{"compound": "LaCo2Sb2", "space_group": "P4/nmm", "method": "DFT (r2SCAN)", "reflectivity at 450 nm [%]": 41, "reflectivity at 550 nm [%]": 40, "reflectivity at 633 nm [%]": 43, "reflectivity at 650 nm [%]": 43}